Calculations on Y₃Ni₆Si₂ in Im-3m, no. 229 (-1.2% uniaxial strain along [111]) with GGA-PBE (remark: doubtful) yield a uniaxial tensile stress (negative in compression) of -2.433 GPa.

Calculations on LaOs₃Si₂ in P6/mmm, no. 191 (+2% uniaxial strain along [11-20]) with GGA-PBEsol yield a uniaxial tensile stress (negative in compression) of 3.006 GPa.

With GGA-PBE, we obtain for CsB₂C₆ in Amm2, no. 38 (-0.8% uniaxial strain along [010]) a uniaxial tensile stress (negative in compression) of -1.788 GPa.

Calculations on MnCo₇ in P4/mmm, no. 123 (+4.5% uniaxial strain along [100]) with GGA-PBEsol yield a uniaxial tensile stress (negative in compression) of 7.946 GPa.

Calculations on orthorhombic YBa₂Cu₃O₇ (+3% uniaxial strain along [100], other dimensions held) with GGA-PBEsol yield a uniaxial tensile stress (negative in compression) of 6.099 GPa.

Calculations on CoNi₆Cu in P4/mmm, no. 123 (-1.6% uniaxial strain along [001]) with GGA-PBEsol (remark: doubtful) yield a uniaxial tensile stress (negative in compression) of -2.822 GPa.

Calculations on TiRuIrAl in P4mm (+3% uniaxial strain along [001], other dimensions held) with GGA-PBE yield a uniaxial tensile stress (negative in compression) of 11.06 GPa.

With GGA-PBE, we obtain for KNaPbN2 in P-4m2 (+1.5% uniaxial strain along [110], other dimensions held) a uniaxial tensile stress (negative in compression) of 1.443 GPa.

Calculations on GeSi₂N₄ in P2₁/m, no. 11 (-1.6% uniaxial strain along [010]) with GGA-PBEsol yield a uniaxial tensile stress (negative in compression) of -7.510 GPa.

Calculations on TaNbO₅ in Pmn2₁, no. 31 (+3% uniaxial strain along [001]) with r²SCAN yield a uniaxial tensile stress (negative in compression) of 6.579 GPa.

With GGA-PBEsol, we obtain for Fe₂Pt₃Ni₃ in P4mm, no. 99 (+2% uniaxial strain along [001], other dimensions held) (remark: doubtful) a uniaxial tensile stress (negative in compression) of 5.705 GPa.

With GGA-PBE, we obtain for KBiZr₂O₆ in Pmm2, no. 25 (+3.6% uniaxial strain along [010], other dimensions held) a uniaxial tensile stress (negative in compression) of 6.368 GPa.

With r²SCAN, we obtain for O3-NaCoO2 in R-3m (+2.4% uniaxial strain along [1-100], other dimensions held) a uniaxial tensile stress (negative in compression) of 8.248 GPa.

With GGA-PBE, we obtain for Hf2ZrTiO8 in Pmm2 (+3% uniaxial strain along [100], other dimensions held) a uniaxial tensile stress (negative in compression) of 8.720 GPa.

Calculations on WMoO₆ in P2₁, no. 4 (+0.75% uniaxial strain along [100]) with r²SCAN yield a uniaxial tensile stress (negative in compression) of 0.517 GPa.

Calculations on CoAgCu2 in Pmm2 (+1.6% uniaxial strain along [001]) with GGA-PBEsol (remark: doubtful) yield a uniaxial tensile stress (negative in compression) of 2.034 GPa.